1. Cs₃La₃Te₅S [Cm]: HSE06 energy of mixing from CsLaS2 and CsLaTe2 in the R-3m structure 11.63 meV/atom
2. EuIn₂ [Imma]: r2SCAN calculated band gap 0.00 eV
3. ordered W₀.₈Mo₀.₂ [I4/m]: PET-OMAD-S (machine-learned potential) volume 15.6 Å³/atom
4. ScCu₈Sn₃ [P3m1], neutral tin-on-copper antisite (site 2 of 4), vs. pure elements, 36 atoms/cell: PET-OMat-S (machine-learned potential) formation energy 0.77 eV